## FeCo₂Ga (Fm3̄m), antimony at the iron position, 1 in every 8 substituted
DFT-r2SCAN results
density of electronic states g(E) within roughly 0.4 eV on either side of the Fermi level: 0.384 states/eV per atom
spin polarisation near the Fermi level: -1.22 %
net spin magnetisation per cell: 37.58 μ_B
largest local spin magnetic moment μ_spin: 2.950 μ_B